We ran r²SCAN on tetragonal AuTaZn (space group P4/nmm) and found that its width of the hyperbolic region is 0.00 eV and its average interband ε₂ between 800 and 2500 nm is 29.
We ran r²SCAN on tetragonal Cu₄Ga₂MnTi (space group P4/mmm) (remark: metallic, and in good metals electrons carry most of the heat) and found that its bulk/shear modulus ratio is 3.12, its longitudinal elastic wave velocity (vl) is 5.02 km s⁻¹, its shear wave velocity is 2.38 km s⁻¹, its mean sound speed is 2.68 km s⁻¹, its Debye temperature TD is 338 K and its theoretical minimum κL is 0.98 W/m-K.